DFT results

| Formula | Symmetry | System | Functional | Remark | Result |
|---|---|---|---|---|---|
| ordered AlAs0.5Sb0.5 | R3m | - | LDA | - | average volume per atom 25.6 Å^3/atom |
| VCrNi8 | P4/m | - | r2SCAN | without LO-TO splitting | ω_max(Γ) 283 cm⁻¹ |
| ordered NiSn1.25Ge0.75 | P-43m | +2.4% uniaxial deformation along [001] | PBEsol | - | energy relative to the unstrained structure 4.093 meV atom⁻¹; tension-positive uniaxial stress 3.053 GPa |
| In3Al2As3Bi2 | R3m | - | PET-OMat-S+D3(BJ) (machine-learned potential) | without LO-TO splitting | ω_max(Γ) 344 cm⁻¹ |